Calculated properties

Task: estimate the r2SCAN+rVV10 result for one He atom in amorphous SiOCN with 11% H (modelled as Si40O40N18C10H14) (at one cell's bottleneck, in a ring of 7 Si, 2 N and 5 O atoms, centred 1.76 Å from the nearest atom of the undisturbed glass, closest contact He to O 2.18 Å) (remark: the glass is a bond-switching model).
Answer: length of the diffusive jump over the energy barrier 6.1 Å, largest net atomic displacement in the glass network on barrier crossing 0.0 Å, ΔE‡ for that one hop from the shallower to the deeper site (coarser settings) 0.66 eV and single-jump E_a from the more stable side (coarser settings) 0.67 eV

Task: estimate the ωB97X-D3(BJ) result for gaseous SiH2(NH2)⁻ (singlet, anion of: amidodihydridosilicon).
Answer: Hirshfeld atomic charge of Si -0.35 e, Hirshfeld charge of the least positive terminal H on the central Si -0.19 e, Hirshfeld charge of the most positive terminal H attached to the central Si -0.17 e and Hirshfeld partial charge on the amido ligand -0.29 e

Q: What does LAK on r2SCAN geometries give for an O atom (bonded to 1 In, 1 Ga and 1 Zn; 3.03 Å from the defect) at interstitial H (charge -1; as H on metal; nearest metals Ga at 1.6 Å, Zn at 2.0 Å, Ga at 2.7 Å, Ga at 2.8 Å and Zn at 3.0 Å) in non-crystalline InGaZnO₄ formed by cooling at 3 kelvin per picosecond (remark: such values missed their lab check; a learned potential made the glass; usually not the lowest form at this charge)?
A: The C_Q(¹⁷O) is 4.05 MHz.

Task: estimate the TASK on r2SCAN geometries result for Nb-doped ZnO (P63mc, 2.08% of Zn sites substituted, 8.8×10²⁰ cm⁻³) (periodic array of neutral dopants, at the undoped r2SCAN lattice, site symmetry m, no spin-orbit coupling) (remark: not checked against measurements; another form is close in energy, and other methods may prefer it; dopant states pin the Fermi level, so the carrier count is an estimate).
Answer: mean energy of the third-lowest majority-spin Nb d level in the conduction band (above the valence band edge) 5.18 eV, bottom of the third-lowest majority-spin Nb d level in the conduction band (above the valence band edge) 4.78 eV, top of the third-lowest majority-spin Nb d level in the conduction band (above the valence band edge) 5.51 eV, filling of the third-lowest majority-spin Nb d level in the conduction band 0.0 % and share on Nb of the third-lowest majority-spin Nb d level in the conduction band 50 %

Task: estimate the rev-vdW-DF2 with HSE06 band edges result for interstitial Ag in zinc-blende InP (space group F-43m) (with the pure elements as reservoirs) (remark: a lower state may be missing; not checked against measurements).
Answer: energy of defect formation with the Fermi level at the gap centre 1.33 eV and defect charge state q (E_F at midgap) 1 e

Task: estimate the transition-state theory on optB88-vdW//r2SCAN+rVV10 result for the reaction RuO4 → RuO3* + O* at a full inhibitor layer of 1-hexyne (bound by BuCCH → C6H9* + ½ H2; 6.1 per nm²) on clean copper (111) surface (1.48 nm² cell, gas at 10 Pa) (remark: not checked against measurements; each molecule is taken to wait as the bound ion; from a constrained structure, not a true saddle; the adsorbed precursor is ionized, so this holds only at about one per cell; the inhibitors move aside, over an unknown barrier; the rate leaves out the wait in a deeper state, so may be far too fast; the top may be a constrained point on the way into the layer; with estimated vibrations).
Answer: Arrhenius activation energy E_a with the adsorbed state as initial state, T = 250 °C 1.42 eV and base-10 logarithm of the unimolecular rate constant from the adsorbed state in s⁻¹ at 250 °C -1.6

Task: estimate the RPBE on r2SCAN+rVV10 geometries result for single In atom on freestanding 1H-phase WSe₂ monolayer with two Se vacancies on opposite faces at nearest sites (remark: not checked against measurements; the saddle is unconfirmed).
Answer: penetration barrier through the sheet from the landing site 3.46 eV

Q: What does scalar-relativistic r2SCAN give for the isolated neutral Ne–Br diatomic system (lowest electronic state found, classical scattering by the repulsive part of the potential, Br striking Ne at rest, by laboratory energy) (remark: not checked against measurements)?
A: The nuclear stopping cross section per target atom at a projectile energy of 496 eV is 455 eV Å², the nuclear stopping cross section per target atom at a projectile energy of 1488 eV is 813 eV Å², the nuclear stopping cross section per target atom at a projectile energy of 4960 eV is 1320 eV Å² and the nuclear stopping cross section per target atom at a projectile energy of 14879 eV is 1790 eV Å².

Task: estimate the DFT (r2SCAN) result for (211) cleavage of Si (space group Fd-3m) (a cut that shares one atomic plane's atoms between the two sides, reconstructed in a cell of 3.85 × 18.84 Å) (remark: not checked against measurements; may depend on the slab's thickness; the slab may have begun to change phase, so it may depend on the thickness).
Answer: relaxed work of separation W_sep for the lowest-energy structure found with r2SCAN (both surfaces combined) 3.08 J m⁻²

Task: estimate the rev-vdW-DF2 result for the surface reaction CH₃NCH₂(a) → CH₃NCH(a) + H(a) on the Si termination of HfSi(210) (unit cell axes b < c < a).
Answer: length of the breaking C-H bond in the transition state 1.64 Å, imaginary frequency of the transition state (magnitude, rigid slab) 948 cm⁻¹, net Bader charge of the adsorbate at the transition state -1.45 e and ΔE_ZPE‡ for the forward reaction -0.14 eV

Q: What does DFT (r2SCAN) give for an O atom (bonded to 2 Ga and 1 Zn; to 2 Ga and 2 Zn without the defect; 1.62 Å from the defect) at interstitial H (charge -1; as a hydroxyl; nearest metals Zn at 2.3 Å, Zn at 2.4 Å, Ga at 2.7 Å, Zn at 2.7 Å and Ga at 2.7 Å) in amorphous phase of In-Ga-Zn-O with 2:2:1 cation stoichiometry (remark: not checked against measurements; a learned potential made the glass; the structure isn't a minimum in HSE06; metals trap two of the electrons, and in HSE06 such forms are almost never as stable as charge +1; without the cell's charged background, about 0.2 eV higher per unit of positive charge; with the core hole its sign may differ)?
A: The O 1s XPS binding energy shift (initial-state approximation) referenced to the mean of all O sites in the defect-free film is -0.34 eV and the defect-induced initial-state shift in the O 1s binding energy of the same atom is 0.12 eV.

Task: estimate the LC-ωPBE result for a C dangling bond back-bonded to three Si atoms near the Al₂O₃/4H-SiC(0001) interface (0.9 Å into the 4H-SiC from interface 2, the C face, (000-1), of 4H-SiC against Al2O3, total charge 0, reaction: C• + H2 → C-H + H) (remark: one path at one site in one model; the released atom ends up bonded, not free; the products have a lower arrangement; the same calculation in HSE06 missed its lab check).
Answer: reverse activation energy 0.40 eV and E_FS − E_IS -0.31 eV